Computed values

MgWS4 in P2/c, biaxially strained by -4.5% in the (100) plane / r2SCAN / lattice constant a: 6.006 Å / lattice constant b: 6.848 Å / lattice constant c: 5.739 Å / density: 4.734 g/cm³ / mean distance to the nearest neighbour: 2.307 Å / shortest distance from W to its first shell of neighbours: 2.219 Å